{"formula": "Mg5Se2Te3", "sg": "C2/m", "case": "neutral Te vacancy (site 2 of 2), 40-atom cell", "xc": "DFT (r2SCAN)", "remark": "doubtful", "M_tot per cell [Bohr magnetons]": 0.499, "largest atomic spin magnetic moment [Bohr magnetons]": 0.011}
{"formula": "C", "case": "N substituting for C in a sheet, 1 in 32", "xc": "DFT (PBE)", "remark": "doubtful: it includes the strain energy of another functional's geometry", "substitution energy [eV]": 0.87}
{"formula": "Co-Al compound CoAl6", "sg": "C2/m", "case": "(001) slab, 12.7 Å slab", "xc": "DFT (r2SCAN)", "density of states within about 0.2 eV of the Fermi energy [states/eV per atom]": 0.400}
{"formula": "indium gallium selenide (InGa3Se4)", "sg": "P3m1", "case": "Pb-on-Ga substitution (PbGa) (site 3 of 3), substituted fraction x = 1/12", "xc": "DFT (PBEsol)", "remark": "doubtful: the moment doesn't fit the electron count, so bands are partly filled on this k-mesh", "computed largest energy gap near the Fermi level [eV]": 0.208, "computed energy of the lowest unoccupied state relative to the highest occupied state [eV]": 0.000}